{"compound": "hexagonal Cs4RbKSb2", "space_group": "No. 187", "method": "r²SCAN+rVV10", "electron density of states mass [m_e]": 0.21, "effective density of conduction states at 300 K [per cm³]": 2.4e+18, "distance to the next conduction band [eV]": 1.49, "hole mass [m_e]": 2.2, "hole density of states mass [m_e]": 3.9, "effective density of valence states at 300 K [per cm³]": 2e+20}
{"compound": "monoclinic MnGaPaO5", "space_group": "No. 15", "method": "r²SCAN+U", "electron density of states mass [m_e]": 31, "effective density of conduction states at 300 K [per cm³]": 4.4e+21, "distance to the next conduction band of its spin [eV]": 0.00, "hole mass [m_e]": 3.1, "hole density of states mass [m_e]": 4.1, "effective density of valence states at 300 K [per cm³]": 2.1e+20}
{"compound": "tetragonal Ba2Sr2P2O", "space_group": "No. 139", "method": "r²SCAN+rVV10", "electron density of states mass [m_e]": 0.34, "effective density of conduction states at 300 K [per cm³]": 5e+18, "distance to the next conduction band [eV]": 1.40, "hole mass [m_e]": 0.42, "hole density of states mass [m_e]": 0.91, "effective density of valence states at 300 K [per cm³]": 2.2e+19}
{"compound": "monoclinic Ag3PdBr7", "space_group": "No. 8", "method": "r²SCAN+rVV10", "electron density of states mass [m_e]": 0.69, "effective density of conduction states at 300 K [per cm³]": 1.4e+19, "distance to the next conduction band [eV]": 0.38, "hole mass [m_e]": 2.4, "hole density of states mass [m_e]": 2.5, "effective density of valence states at 300 K [per cm³]": 1e+20}
{"compound": "trigonal CsSrCrCl6", "space_group": "No. 149", "method": "r²SCAN+U+rVV10", "electron density of states mass [m_e]": 9.9, "effective density of conduction states at 300 K [per cm³]": 7.8e+20, "distance to the next conduction band of its spin [eV]": 0.00, "distance to the conduction bottom of the other spin [eV]": 1.35, "hole mass [m_e]": 21, "hole density of states mass [m_e]": 11}
{"compound": "alpha-LaSc3(BO3)4", "method": "DFT-r2SCAN", "electron density of states mass [m_e]": 30, "effective density of conduction states at 300 K [per cm³]": 4.1e+21, "distance to the next conduction band [eV]": 0.00, "hole mass [m_e]": 2.7, "hole density of states mass [m_e]": 2.7, "effective density of valence states at 300 K [per cm³]": 1.1e+20}
{"compound": "orthorhombic Zn(NH3)2Cl2", "space_group": "No. 46", "method": "r²SCAN+rVV10", "electron density of states mass [m_e]": 0.41, "effective density of conduction states at 300 K [per cm³]": 6.6e+18, "distance to the next conduction band [eV]": 1.56, "hole mass [m_e]": 1.6, "hole density of states mass [m_e]": 2.1, "effective density of valence states at 300 K [per cm³]": 7.6e+19}
{"compound": "GdCo2CmO6", "space_group": "Pmc21", "method": "r²SCAN+U", "electron density of states mass [m_e]": 1.1, "effective density of conduction states at 300 K [per cm³]": 2.9e+19, "distance to the next conduction band of its spin [eV]": 0.02, "hole mass [m_e]": 8.1, "hole density of states mass [m_e]": 8.4, "effective density of valence states at 300 K [per cm³]": 6.1e+20}
{"compound": "AmSbO4", "space_group": "P21/c", "method": "DFT-r2SCAN", "electron density of states mass [m_e]": 2.0, "effective density of conduction states at 300 K [per cm³]": 7.2e+19, "distance to the next conduction band of its spin [eV]": 0.06, "hole mass [m_e]": 45, "hole density of states mass [m_e]": 20, "effective density of valence states at 300 K [per cm³]": 2.3e+21}
{"compound": "rhombohedral YScSe3", "space_group": "No. 161", "method": "r²SCAN+rVV10", "electron density of states mass [m_e]": 5.0, "effective density of conduction states at 300 K [per cm³]": 2.8e+20, "distance to the next conduction band [eV]": 0.00, "hole mass [m_e]": 0.58, "hole density of states mass [m_e]": 0.57, "effective density of valence states at 300 K [per cm³]": 1.1e+19}
{"compound": "monoclinic La6FeCl11", "space_group": "No. 12", "method": "r²SCAN+rVV10", "electron density of states mass [m_e]": 12, "effective density of conduction states at 300 K [per cm³]": 1.1e+21, "distance to the next conduction band of its spin [eV]": 0.71, "hole mass [m_e]": 18, "hole density of states mass [m_e]": 9.9, "effective density of valence states at 300 K [per cm³]": 7.9e+20}
{"compound": "rhombohedral Tl2Pb(SeO4)2", "space_group": "No. 166", "method": "r²SCAN+rVV10", "electron density of states mass [m_e]": 1.1, "effective density of conduction states at 300 K [per cm³]": 2.8e+19, "distance to the next conduction band [eV]": 0.10, "hole mass [m_e]": 2.8, "hole density of states mass [m_e]": 8.6, "effective density of valence states at 300 K [per cm³]": 6.3e+20}
{"compound": "hexagonal Gd3NiAlS7", "space_group": "No. 173", "method": "DFT-r2SCAN", "electron density of states mass [m_e]": 5.6, "effective density of conduction states at 300 K [per cm³]": 3.3e+20, "distance to the next conduction band of its spin [eV]": 0.00, "hole mass [m_e]": 3.8, "hole density of states mass [m_e]": 4.1, "effective density of valence states at 300 K [per cm³]": 2.1e+20}
{"compound": "CsAuSe", "space_group": "Cmcm", "method": "r²SCAN+rVV10", "electron density of states mass [m_e]": 0.70, "effective density of conduction states at 300 K [per cm³]": 1.5e+19, "distance to the next conduction band [eV]": 0.13, "hole mass [m_e]": 0.94, "hole density of states mass [m_e]": 1.1, "effective density of valence states at 300 K [per cm³]": 2.9e+19}
{"compound": "monoclinic Li3MnTeO6", "space_group": "No. 5", "method": "r²SCAN+U", "electron density of states mass [m_e]": 23, "effective density of conduction states at 300 K [per cm³]": 2.9e+21, "distance to the next conduction band of its spin [eV]": 0.87, "hole mass [m_e]": 12, "hole density of states mass [m_e]": 15, "effective density of valence states at 300 K [per cm³]": 1.5e+21}
{"compound": "triclinic PaPu2O8", "space_group": "No. 1", "method": "DFT-r2SCAN", "electron density of states mass [m_e]": 6.3, "effective density of conduction states at 300 K [per cm³]": 4e+20, "distance to the next conduction band of its spin [eV]": 0.11, "distance to the conduction bottom of the other spin [eV]": 0.64, "hole mass [m_e]": 15, "hole density of states mass [m_e]": 9.6}